Compound, Symmetry, System, Method, γ_surf [J m⁻²]
Ga₂Co₃Fe(101) slab, P4/mmm, film 8.1 angstroms in thickness, DFT-PBEsol, 2.60